DFT results

bare Co(0001), C atom (bonded to 3 H, and to 2 Co of the surface) of intact adsorbed AlMe2Cl, coverage 1.19 per nm²
functional: r2SCAN+rVV10
remark: partly dissociated, with a bond stretched by over 18%; at best metastable, as a reacted form is lower
min. C-H bond distance: 1.10 Å
maximum C–H bond length: 1.14 Å
shortest C–Co bond length to the surface: 2.11 Å
longest C–Co bond length to the surface: 2.30 Å
vertical offset Δz from the highest non-H atom of the pre-adsorption surface: 1.9 Å

bare hexagonal La2O3(0001), C atom (bonded to 3 H and Si; one of 3 alike) of intact adsorbed SiMe3(NMe2), coverage 0.83 per nm²
functional: r2SCAN+rVV10
min. C-H bond distance: 1.09 Å
maximum C–H bond length: 1.10 Å
d_C-Si: 1.87 Å
vertical offset Δz from the highest non-H atom of the pre-adsorption surface: 2.7 Å